a-SiO₂ terminated by OH at an areal density of 4.1 nm⁻², band of the O-H stretch of OH bonded to Si (2 modes per cell) at the reacting site after the step O-H* + O-HfCl3* → (O)2HfCl2* + HCl (earlier: HfCl4 binds at O-H and loses Cl as HCl), cell area 1.5 nm²; rev-vdW-DF2 (remark: not checked against measurements; one small patch, and a learned potential made the glass; the product may have lower forms); IR intensity per cell with the field normal to the surface 29 km/mol
aqueous cleavage of the Si-N bond of SiF3-N(SiH3)2 (a cluster model of silicon nitride) by water (helped by NH4⁺), 1 M etchant, 3 more waters treated explicitly, associative channel; LC-ωPBE-D3(BJ)/SMD//B3LYP-D4 (remark: this method missed its lab check; in ωB97M-V/SMD it lies below a neighboring minimum, so is no barrier from that side); TS2 free energy referenced to the free reactants (H-transfer step, T = 25 °C) 12.1 kJ mol⁻¹
amorphous phase of In-Ga-Zn-O with 4:2:3 cation stoichiometry, Zn atom (bonded to 4 O; 3.30 Å from the defect) at an O vacancy holding one H (charge -1; as H on metal; the missing O was bonded to 3 In; nearest metals In at 1.4 Å, In at 2.1 Å, In at 2.3 Å, Zn at 2.9 Å and Zn at 3.3 Å); r²SCAN (remark: such values missed their lab check; a learned potential made the glass; it may ionize in a larger cell; metals trap two of the electrons, and in HSE06 such forms are almost never as stable as charge +1); C_Q (e²qQ/h) of ⁶⁷Zn 25.9 MHz; asymmetry parameter η of the electric field gradient tensor 0.69
amorphous SiCN:H dielectric whose H atomic fraction is 39% (represented by Si₃₆N₂₂C₂₈H₅₄), reaction Si-CH3 + H2 → Si-H + CH4 of one molecule with one Si-CH3 bond, representative scissile bond of 1.87 Å, attacked Si center bearing 2 N and 2 C, departing C bearing 3 H and 1 Si, angled 107°, 111° and 115° from that bond; r2SCAN+rVV10 (remark: barely checked against measurements; the glass is a bond-switching model; other bonds change too; probably about 0.2 eV too low, to judge by coupled cluster on molecules); transition-state energy relative to the gas-phase molecule and pristine glass 2.81 eV; barrier to reaction from the molecule's energetically most favourable state beside the bond 2.90 eV
H₃O⁺-promoted hydrolysis of the Si–O bond in the Ti silicate model cluster Si(OH)₃-OTi(OH)₃ in water, 1 M etchant, 3 more waters treated explicitly, associative channel; LC-ωPBE-D3(BJ)/SMD//B3LYP-D4 (remark: this method missed its lab check; the change with temperature is unreliable; the metal has fewer neighbors than in many solids, so may react far more easily than its film; the metal may hold too few waters; forms with a further bridge, which can be much lower, were left out); log10 of the per-bond transition state theory rate in s⁻¹ at 80 °C in 1 M etchant 0.8; log10 of the per-bond transition state theory rate in s⁻¹ at 160 °C in 1 M etchant 0.9
GaN, Si_N center, M_tot = 1 μ_B at q = 0, M_tot = 0 μ_B at q = -1; DD-r2SCAN (remark: such values missed their lab check); emission bandwidth at 0 K for electron capture by a center of charge 0 0.41 eV; emission linewidth at 0 K for hole capture by the -1 charge state 0.38 eV
tetragonal Au₂Sc₂Sn (P4/mbm, No. 127), r²SCAN geometry; LAK; Fermi velocity averaged over the Fermi surface 6.70 ×10⁵ m/s
amorphous InGaZnO4, In atom (with a share of the trapped electrons; neighbours O at 2.10, 2.18 and 2.20 Å; nearest metal Zn at 2.66 Å; 2.08 Å from the defect) at an O vacancy (charge 0; the missing O was bonded to 2 Ga and 1 Zn; nearest metals In at 2.1 Å, Zn at 2.1 Å, Ga at 2.2 Å, Ga at 2.9 Å and In at 3.2 Å); LAK ΔSCF on r2SCAN geometries (remark: not checked against measurements; a learned potential made the glass); ΔBE(In 3d) relative to the In mean in the defect-free film -0.73 eV
tetragonal In₅IrLa (P4/mmm, No. 123), r²SCAN geometry; LAK; G/A (ballistic) across (001) 0.309 ×10¹⁵ S/m²; G/A (ballistic) across (100) 0.405 ×10¹⁵ S/m²; G/A (ballistic) across (110) 0.443 ×10¹⁵ S/m²; G/A (ballistic) across (101) 0.398 ×10¹⁵ S/m²; G/A (ballistic) across (111) 0.427 ×10¹⁵ S/m²
CH₂CH* → CH₂C* + H* on the Al-terminated Al₃Ta(110) surface; r2SCAN+rVV10//rev-vdW-DF2 (remark: the same calculation in rev-vdW-DF2 missed its lab check); reaction barrier measured from the adsorbed reactant 0.79 eV
splitting of CH₂OH* into CH₂* and OH* on the RuAl(100) surface with aluminum as the outermost layer; r2SCAN+rVV10//rev-vdW-DF2 (remark: not checked against measurements); reaction energy at infinite separation of the adsorbed species -0.68 eV
4H-CSi, Oᵢ–Nᵢ, 4H polytype, charge +1, Cs symmetry, local vibrational mode: the 4th highest of 5 found about its light atoms; r²SCAN (remark: may lie within the host's longitudinal optical band); Δω_harm (¹⁴N → ¹⁵N at the defect N) -1.2 cm⁻¹
initially bare bixbyite In2O3(111), after replacing 0.6 O per nm² by 2 Br each, reaction O(surface) + Br2(g) → 2 Br(surface) + 1/2 O2(g), 1.78 nm² cell; rev-vdW-DF2//r2SCAN+rVV10 (remark: not checked against measurements); mean energy change of the reaction on going from zero to this coverage -1.66 eV
surface-bound SiH₃SiH₂SiH₂ on silicon-terminated TaSi₂(101̄2); RPBE//rev-vdW-DF2 (remark: the same calculation in rev-vdW-DF2 missed its lab check; some starts fell apart, so it may be short-lived); ΔEf [SiH₄(g)/H₂(g) reference] -0.37 eV
ZnTe (F-43m), Mg on Zn's site; HSE; d_min(Mg–Te), q = 0 2.71 Å; Mg off-site displacement, q = 0 0.02 Å
the gas-phase dissociative ionization e⁻ + triazole → C2H2N3⁺ (SMILES C1=NC=N[N]1) + H + 2 e⁻, parent molecule: 1,2,4-triazole; ωB97M-V//ωB97X-D3(BJ) (remark: a ground state's spin is unsure); thermodynamic threshold (T = 0 K) 14.87 eV
the reaction Ru(CH3NC(CH3)NCH2)(Me-amd)(CO)2* → Ru(Me-amd)(CO)2* + CH3NC(CH3)NCH2* on Ru(0001), Me-amd: N,N'-dimethylacetamidinate; harmonic transition-state theory on RPBE//rev-vdW-DF2 (remark: the barrier may be far too high, as the path may not begin at the reactant's lowest pose; no saddle, as the path falls straight to the products); log10 of the forward rate constant in s⁻¹ at 200 °C 8.5; log10 of the forward rate constant in s⁻¹ at 300 °C 9.2; log10 of the forward rate constant in s⁻¹ at 400 °C 9.8; 300 °C reverse rate constant per site at unit coverages, log10(k/s⁻¹) 1.8
B:HfO₂ in the antipolar Pbca phase, 6.25 cation% B, with compensating V_O on 1.56% of O sites, cell and ions relaxed to zero stress, single Hf₃₀B₂O₆₃ SQS cell; HSE06 on r2SCAN+rVV10 geometries (remark: not checked against measurements); energy relative to the polar o-phase (Pca2_1) 3.4 meV per formula unit
amorphous MoO₃ surface bearing 4.1 OH groups per square nanometer, a model of the native oxide on Mo metal, reaction MoO2Br2 → MoO2Br* + Br*, in-plane cell area 1.46 nm², pressure of the gas 10 Pa; transition-state theory on rev-vdW-DF2//r2SCAN+rVV10 (remark: this method missed its lab check on sticking probabilities; from a constrained structure, not a true saddle; one patch of a glass that a learned potential made; with estimated vibrations); log10 of the rate constant from the adsorbed state in s⁻¹ at 250 °C 7.8
otherwise H-covered Si(001)-2×1, reaction SnH2* → Sn* + H2(g) (elimination from an adsorbed fragment; the group's H leaves with one of its own H atoms) bridging neighbouring atoms of two dimers in one row (Si and Si), 2.36 nm² cell; r2SCAN+rVV10; zero-point correction to the activation barrier -0.09 eV; zero-point correction to the reaction energy (to the separated products) -0.08 eV
gas-phase dissociative ionization e⁻ + Ru(PhEt)(chd) → Ru(chd) + PhEt⁺ + 2 e⁻, PhEt: ethylbenzene, chd: 1,3-cyclohexadiene; PBE0-D3(BJ)//ωB97X-D3(BJ) (remark: not checked against measurements); thermodynamic threshold (T = 0 K) 11.65 eV
a-C:H (36 at.% H, C₉₆H₅₄), one Xe atom, most stable location in one simulation box, center-to-nearest-atom distance in undisturbed glass: 2.62 Å, shortest contact: Xe···H 2.72 Å; PBE0-D3(BJ) on r2SCAN+rVV10 geometries (remark: not checked against measurements; the glass is a bond-switching model); gas insertion energy E_ins (w.r.t. the free gas, negative for binding) -0.25 eV
TiO₂ (structure type α-PbO₂) with Ge-for-Ti substitution at a level of 1 Ge per 16 f.u., stress σ = 0; DFT-LDA (remark: the same calculation in r2SCAN+rVV10 missed its lab check; these methods wrongly put other TiO2 phases below rutile; the α-PbO2-type cell's phonons weren't tested); energy relative to rutile -25.8 meV per formula unit
a single Cu adatom on Ta(110); RPBE (remark: the same calculation in r2SCAN+rVV10 missed its lab check on metal adatoms); energy change on adsorbing an isolated atom on the surface (negative if bound) -3.279 eV
fluorinated silicate glass (SiOF) containing 7 at.% F (Si₃₆F₈O₆₈ cell), one triplet O2 molecule, at the minimum-energy site of one simulation cell, centre 3.15 Å from the closest atom of the guest-free glass, closest contact O···O = 3.05 Å; PBE0-D3(BJ) on r2SCAN+rVV10 geometries (remark: not checked against measurements; the glass is a bond-switching model; the search can miss sites where the gas takes an electron or reacts); gas insertion energy E_ins (w.r.t. the free gas, negative for binding) -0.21 eV
reaction Ti(N(CH3)2)(NH3)(Cp)* → Ti(NH3)(Cp)* + N(CH3)2* on N/Ti-terminated TiN(100); harmonic transition-state theory on optB88-vdW//rev-vdW-DF2 (remark: the same calculation in rev-vdW-DF2 missed its lab check on barriers; a lower path, on which other bonds change too, may exist); log10 of the forward rate constant in s⁻¹ at 200 °C -1.4; log10 of the forward rate constant in s⁻¹ at 300 °C 1.2; log10 of the forward rate constant in s⁻¹ at 400 °C 2.9; 300 °C reverse rate constant per site at unit coverages, log10(k/s⁻¹) 7.3
wurtzite GaN doped with 25% Sc on the cation sites, (0001) film, +1% epitaxial strain, one Ga₃₆Sc₁₂N₄₈ SQS supercell, single-domain state; r²SCAN (remark: not checked against measurements); e33 1.71 C m⁻²; e31 -0.43 C m⁻²; e15 -0.19 C m⁻²; substrate-clamped piezoelectric coefficient (e31,f) -1.20 C m⁻²
bare Ir(111), surface Ir atom (bonded to 9 Ir, and to Hf of the adsorbate; level with the adsorbate-free surface's top heavy atom) beside intact adsorbed HfCl4, coverage 0.98 per nm²; r2SCAN ΔSCF on r2SCAN+rVV10 geometries (remark: its lab check passed, but had no case like this); Ir 4f7/2 core-level binding energy relative to EF (calibrated against one experimental peak) 60.41 eV; Ir 4f7/2 binding energy shift relative to the substrate peak -0.40 eV; initial-state part of BE(Ir 4f7/2) − BE(substrate Ir 4f7/2) -0.58 eV; Ir 4f7/2 final-state shift vs. the substrate line 0.18 eV
amorphous In-Zn mixed oxide with a molar In-to-Zn ratio of 1:2, 48 Zn atoms, quenched, defect-free, sample ID 1; LAK on r2SCAN geometries (remark: such values missed their lab check; a learned potential made the glass); overall mean magnitude of the ⁶⁷Zn NMR quadrupolar coupling C_Q 20.4 MHz; mean absolute ⁶⁷Zn C_Q of the 39 ZnO4 sites 20.1 MHz; mean absolute ⁶⁷Zn C_Q of the 8 ZnO5 sites 17.1 MHz
clean amorphous Al₂O₃ surface, O atom (bonded to O and Al of the surface) of adsorbed atomic O, at a coverage of 0.90/nm²; HSE06 ΔSCF on r2SCAN+rVV10 geometries (remark: one small patch, and a learned potential made the glass; less sure, as electrons probably drifted into a level that the hole pulls down); O 1s core-electron binding energy (CEBE) from the adsorbate-free substrate's vacuum level on a scale anchored to one measured line 537.48 eV; O 1s binding energy shift relative to the substrate peak 0.65 eV
a 6-atom Cu cluster on bare rutile TiO2(110), unreacted with the surface; r2SCAN+rVV10 (remark: this method missed its lab check; depends on the slab's thickness); energy of the heaped or upright form less the flat-lying form -0.05 eV
the gas-phase dissociation pyrrole → C4H4N (SMILES C1=C[N]C=C1) + H; B2GP-PLYP-D3(BJ)//ωB97X-D3(BJ) (remark: not checked against measurements); bond strength (BDE, 0 K) 4.03 eV